DFT (r2SCAN) run on Sc3PdGa5 [P-62m, No. 189] finished: density of states N(E) averaged over approximately EF ± 0.4 eV = 0.265 states/eV per atom
hybrid DFT (HSE06) run on Ga7P2As3Sb2 [P1, No. 1], cadmium substituting for gallium (site 7 of 7), 1 in every 14 substituted (remark: doubtful) finished: cell spin magnetic moment = 0.000 Bohr magnetons, largest on-site spin moment = 0.000 Bohr magnetons
MS-PBEl run on PtGeS2Se [C2/m, No. 12], phosphorus substituting for sulfur (2-fold site), with 8.33% phosphorus finished: cell spin magnetic moment = 0.999 Bohr magnetons, largest on-site spin moment = 0.340 Bohr magnetons
DFT (r2SCAN) run on CoCu [R-3m, No. 166] finished: density of states N(E) averaged over approximately EF ± 0.2 eV = 0.469 states/eV per atom, mean Fermi speed = 5.763 10⁵ m/s, spin polarisation near the Fermi level = -43.02 %, largest on-site spin moment = 1.876 Bohr magnetons
DFT (PBEsol) run on CoFe2Se4 [C2/m], (010) surface, 5.2 Å film finished: magnetic moment per atom = 0.51 μB/atom
DFT (r2SCAN) run on TiWN2 [P3m1, No. 156], neutral nitrogen monovacancy (next to 3 Ti and 1 W), 32-atom host supercell finished: mean radial displacement of the defect's first coordination shell (positive outward) = -0.163 Å, largest host-atom relaxation distance = 0.284 Å
MACE-MPA-0 (machine-learned potential) run on Zr8In2C3N3 [P-3m1, No. 164], hafnium substituting for zirconium (next to 6 C), 1 in every 24 substituted finished: energy of substitution = -0.23 eV
DFT (r2SCAN) run on SrPd4Si [Pmma], neutral Pd vacancy (site 1 of 3), 24-atom cell finished: density of states N(E) averaged over approximately EF ± 0.4 eV = 0.330 states/eV per atom
DFT (PBEsol) run on ordered Mg0.125Zn0.875S0.125Se0.875 [Cm, No. 8] finished: bulk modulus B = 64 GPa
hybrid DFT (HSE06) run on InSnSe3, neutral antisite tin on the selenium sublattice in a sheet, 30-atom host supercell finished: calculated largest spacing between adjacent energy levels near the Fermi level = 1.252 eV, calculated highest occupied to lowest unoccupied eigenvalue gap = 1.252 eV
optB88-vdW run on Ag5Cu4 [Fmmm, No. 69], (010) facet, d_slab = 8.1 Å finished: density of states N(E) averaged over approximately EF ± 0.2 eV = 0.326 states/eV per atom
TM run on CsZnAs [C2/m], (010) surface, 8.3 Å film finished: VBM depth below vacuum = 2.47 eV